DFT results

r²SCAN run on Σ5 (210)[001] symmetric tilt grain boundary in rock-salt TaC (remark: not checked against measurements) finished: grain boundary energy (γ_gb) = 1.807 J m⁻², excess volume per unit area = 1.01 angstrom
r²SCAN run on amorphous In-Ga-Zn oxide (In:Ga:Zn = 2:1:1), In atom (neighbours O at 2.04, 2.11, 2.13 and 2.13 Å; H at 1.86 Å; nearest metal In at 3.27 Å; 1.86 Å from the defect) at interstitial H (charge 0; as H on metal; nearest metals In at 1.9 Å, Ga at 2.5 Å, In at 3.0 Å, Zn at 3.2 Å and In at 3.3 Å) (remark: a learned potential made the glass; the structure isn't a minimum in HSE06; this form is never the stable one in HSE06) finished: N_s↑ − N_s↓ in the atom's PAW sphere = -0.019 electrons, p-projected spin density integrated over the atomic PAW sphere = 0.000 electrons, d spin density integrated over the atom's PAW sphere = 0.037 electrons